[MACE-MPA-0 (machine-learned potential)] orthorhombic Pb2MgSe3 (space group Immm), +3% biaxial strain in the (001) plane: volume = 28.2 Å³ per atom
[SevenNet-0 (machine-learned potential)] hexagonal V2InN (space group P63/mmc): volume = 13.5 Å³ per atom
[DFT (PBEsol)] tetragonal Mg2SnSiN4 (space group I-4): volume = 12.2 Å³ per atom
[DFT (PBEsol)] monoclinic Ta2V4FeIr (space group Pm), +0.5% uniaxial strain along [010]: volume = 14.0 Å³ per atom
[HSE06+D3] monoclinic ZrGe2SSe5 (space group Cm): volume = 24.5 Å³ per atom
[DFT (r2SCAN)] tetragonal Ta8Co (space group I4/mmm), -3% biaxial strain in the (001) plane: volume = 16.6 Å³ per atom
[DFT (PBEsol)] orthorhombic Ni2AgCu4 (space group Imm2): volume = 11.8 Å³ per atom
[MACE-MPA-0 (machine-learned potential)] monoclinic Hf2TiIrO8 (space group C2/m), -1.5% biaxial strain in the (001) plane: volume = 11.8 Å³ per atom